DFT results

Formula; Case; Method; Remark; E_seg at the most stable site, relative to a bulk TiN interstitial site (negative = bound) [eV]
interstitial O at the Σ5 (310)[001] symmetric tilt grain boundary in rock-salt TiN; 1 solute atom per 0.57 nm²; r2SCAN meta-GGA; not checked against measurements; -4.82